First-principles data

DD-PBE0 on HSE06 geometries run on antiferrodistortive strontium titanate, magnesium-for-titanium substitution, charge -1, spin 1/2, about C1 symmetry, nucleus: O with 1 Ti at 1.95 Å, 1 Mg at 2.10 Å and 2 Sr at 2.57 to 2.61 Å, with the most spin (remark: this charge is never the stable one; some of the distortion may be the host's own) finished: ¹⁷O A_iso = -33.6 MHz, ¹⁷O anisotropic HFCC A_aniso (A∥ = A_iso + 2A_aniso) = -76.4 MHz, oxygen-17 quadrupole coupling constant (QCC) = -8.82 MHz, Voronoi spin population of the atom = 0.493 electrons
ωB97M-V/SMD//B3LYP-D4 run on third transition state in the aqueous cleavage of the Si-Si bond of SiH2(SiH3)-SiH3 (a cluster model of silicon) by F⁻ with NH4⁺, 3 further explicit waters, etchant at 1 mol/L, its parts already together, associative path; at this point: Si-O forms and 2 H transfers finished: net atomic charge of the silicon centre from intrinsic atomic orbitals = 0.89 e, leaving-silicon IAO charge = 0.01 e, forming-bond Si–O Wiberg index = 0.14
RPBE//r2SCAN+rVV10 run on hydroxylated monoclinic HfO2(-111), with 2.3 terminal OH and 2.3 bridging OH per nm², after adsorbing 4.6 HF per nm², removal of one surface atom as H2O(g), 1.31 nm² cell (remark: not checked against measurements; a rebuilt layer, which a real surface needn't reach; an upper bound) finished: energy of removal at the most favourable site found, using surface ligands where any are needed = 0.64 eV
rev-vdW-DF2 run on SiHI₃ adsorbate on the silicon-terminated (112) face of tetragonal-phase WSi₂ (remark: this method missed its lab check; a pose with a barely broken bond is lower; some starts fell apart, so it may be short-lived) finished: surface binding energy of the adsorbate, E_b (negative if bound) = -0.72 eV, E_form (ref. HI(g), SiH₄(g), H₂(g)) = -2.74 eV
binary-encounter-Bethe (BEB) theory on Hartree-Fock orbitals with an ωB97M-V threshold run on gaseous TaMe3, name: trimethyltantalum (remark: not checked against measurements; Hartree-Fock's electronic state may differ from DFT's; a ground state's spin is unsure; spin-contaminated) finished: total EI cross section (50 eV) = 15.0 Å², total EI cross section (70 eV) = 15.4 Å², total EI cross section (100 eV) = 14.7 Å², total EI cross section (200 eV) = 11.3 Å², total EI cross section (500 eV) = 6.50 Å², total EI cross section (1000 eV) = 3.91 Å²
RPBE ΔSCF on r2SCAN+rVV10 geometries run on bare C54-phase TiSi₂(001), C atom (bonded to 3 H and C; 2.5 Å above the adsorbate-free surface's top heavy atom) of intact adsorbed acetone, coverage 0.64 per nm² (remark: its lab check passed, but had no case like this; the thin slab distorts; the surface is metastable, as it has a lower form) finished: binding energy E_b of the carbon 1s level with respect to the Fermi energy after calibration to one experimental line = 285.25 eV
r2SCAN+rVV10 run on α-cristobalite SiO₂(101) with a single-silanol surface concentration of 4.9 × 10¹⁴ cm⁻², reaction O-SiHMe2* + H → O-SiHMe(CH2)* + H2 (hydrogen abstraction by a radical; following O-H* + SiH2Me2 → O-SiHMe2* + H2; the grafted Si is bonded to one O of the surface), 1.63 nm² cell finished: H-H distance at the transition state (a bond that the reaction forms) = 0.92 Å, saddle-point distance R(C···H) of the bond broken in the reaction = 1.37 Å, TS imaginary frequency (lower bound) = 1113 cm⁻¹
r2SCAN on r2SCAN+rVV10 geometries run on (2×2)-O/Ru(0001) (0.25 ML, hcp hollow), N atom (bonded to 2 C and Hf; one of 2 alike) of intact adsorbed HfCp(NMe2)3, coverage 0.99 per nm² finished: N Bader charge (ground state) = -1.25 e, full span of initial-state N 1s XPS shifts within the set of like atoms (highest − lowest) = 0.32 eV